| compound | case | theory | remark | E_m(S_i) along [-101], interstitial or interstitialcy [eV] | E_m(S_i) along [1-21], interstitial or interstitialcy [eV] |
|---|---|---|---|---|---|
| sulfur diffusion along the coincidence-site-lattice interface between rhodium (111) and titanium-terminated TiN(111) | lattices matched 16:13 by surface cells, in-plane rotation 13.9°, TiN lattice strained to fit by -0.4% and -0.4% | DFT (r2SCAN) | this method missed its lab check; an idealized interface | 1.94 | 1.94 |
| S interfacial diffusion along the coincidence boundary between Cu(111) and 3C-SiC(111) terminated by Si | lattices matched 13:9 by surface cells, in-plane rotation 13.9°, SiC lattice strained to fit by -1.4% and -1.4% | DFT (PBEsol) | the same calculation in r2SCAN missed its lab check; an idealized interface; may depend on the cell's width | 1.07 | 1.07 |